Mo2W [Cmmm, #65] | r2SCAN meta-GGA | mean Bader basin volume (W): 16.7 Å³ | mean Bader basin volume (Mo): 15.3 Å³
pre-perovskite lead(II) titanate | r2SCAN meta-GGA | mean Bader basin volume (Pb): 24.9 Å³ | mean Bader basin volume (Ti): 7.1 Å³ | mean Bader basin volume (O): 13.5 Å³
C16H20Br6N6O2Re [P-1, #2] | r2SCAN+rVV10 | computed band gap: 1.93 eV
LiPmS2 [R-3m, #166] | r2SCAN shifted to the HSE06 gap | refractive index at long wavelengths: 2.35 | electronic permittivity: 5.50 | refractive index at 589 nm: 2.48 | birefringence at long wavelengths: 0.099 | birefringence at 589 nm: 0.118 | Abbe number: 13
AuCu6Ga2 [Immm, #71] | r2SCAN meta-GGA | electrons per atom (filled shells, Cu 3d): 9.7 | band centre from the Fermi level (filled shells, Cu 3d): -3.17 eV | electrons per atom (filled shells, Au 5d): 9.7 | band centre from the Fermi level (filled shells, Au 5d): -5.02 eV | electrons per atom (filled shells, Ga 4s): 1.4 | band centre from the Fermi level (filled shells, Ga 4s): -6.83 eV
FeAsP [Pmn21] | r2SCAN shifted to the HSE06 gap | computed onset above band gap: 0.48 eV | onset of direct absorption at 10 per μm: 2.27 eV | direct absorption at 589 nm: 5.4 per μm | efficiency of an ideal solar cell 0.5 μm thick by direct absorption: 17.1 %
fluorite-type ytterbium(II) hydride | r2SCAN meta-GGA | reflectance (450 nm): 11 % | reflectance (550 nm): 6 % | reflectance (633 nm): 24 % | reflectance (650 nm): 29 %
F3FrTl [Fm-3m, #225] | r2SCAN meta-GGA | mean electron effective mass: 0.75 electron masses
Ag8AuIn2 [C2/m, #12] | r2SCAN meta-GGA | formation energy: -0.04 eV per atom
GaMoTi [I4/mmm, #139] | r2SCAN meta-GGA | interband ε2 (0.5 eV): 61 | interband ε2 (0.75 eV): 42 | interband ε2 (1 eV): 38 | interband ε2 (1.25 eV): 36 | interband ε2 (1.5 eV): 35 | interband ε2 (2 eV): 26
Au6Zn [R-3m, #166] | r2SCAN meta-GGA | mean Bader charge (Au): -0.12 e | mean Bader charge (Zn): 0.70 e
MnS6Sb2Tl2 [C2/m, #12] | r2SCAN+rVV10 | nearest neighbours (Mn–S): 2.45 Å | nearest neighbours (Sb–S): 2.66 Å | nearest neighbours (Tl–S): 3.07 Å
C19H14IN [P-1, #2] | r2SCAN+rVV10 | electrons per atom (filled shells, C 2p): 2.8 | band centre from the valence band top (filled shells, C 2p): -5.34 eV | electrons per atom (filled shells, H 1s): 0.7 | band centre from the valence band top (filled shells, H 1s): -6.37 eV | electrons per atom (filled shells, N 2p): 3.1 | band centre from the valence band top (filled shells, N 2p): -6.85 eV
Pd2Al5 [C2/c] | r2SCAN meta-GGA | resistivity times mean free path along worst axis: 27.7 ×10⁻¹⁶ Ω m²
MgPd5Y2Zn2 [P4/mbm, #127] | r2SCAN meta-GGA | electrons per atom (filled shells, Y 4d): 2.1 | band centre from the Fermi level (filled shells, Y 4d): -2.86 eV | electrons per atom (filled shells, Pd 4d): 9.4 | band centre from the Fermi level (filled shells, Pd 4d): -3.31 eV | electrons per atom (filled shells, Zn 3d): 9.9 | band centre from the Fermi level (filled shells, Zn 3d): -7.76 eV
B2Nb5Sb [I4/mcm, #140] | r2SCAN meta-GGA | formation energy: -0.56 eV per atom